Within ωB97M-V/SMD//B3LYP-D4, the third transition state in the aqueous cleavage of the Ti-N bond of Ti(NH2)3-NHTi(NH2)3 (a cluster model of a nitrogen-rich nitride of Ti) by HF with H3O⁺ (3 further explicit waters, etchant at 1 mol/L, its parts already together, a path on which the metal first binds the new group; at this point: Ti-N breaks) (remark: the vibrations don't confirm a saddle) is found to have a Wiberg index of the scissile Ti–N bond to the leaving group of 0.04, an IAO net charge q(Ti) of the central atom of 1.40 e and a leaving-nitrogen IAO charge of -0.91 e.